Calculated properties

Ni2Cu3 (R-3m), (10-11)-oriented surface, 6.4 Å thick film
functional: PET-OMat-S (machine-learned potential)
surface formation energy: 2.02 J/m²